Q: What does GW (G₀W₀@PBEsol) give for Hf₂PtS₂Se₄ (space group Cm) (under uniaxial strain of +1% in the [001] direction)?
A: The theoretical minimum direct band gap is 1.598 eV.

Q: What does DFT-PBEsol give for TcAuF6 (space group R-3)?
A: The heat of formation is -1.5 eV per atom.